Computed values

fluorinated (-111) facet of m-ZrO2 carrying 18.0 F per square nanometre, reaction Zr* + F* + Sn(acac)2(g) → Zr(acac)* + SnF(acac)(g) at a top Zr atom (originally bonded to already come out onto the surface, 6.4 Å from its site, and has 6 F), after surface restructuring, in a cell of 1.33 nm²
functional: r²SCAN+rVV10
remark: not checked against measurements; includes a rearrangement of the surface; the surface has many rebuilt forms, and lower ones may exist; the surface is metastable, as it has a lower form
ΔE_uptake of the ligand: -1.12 eV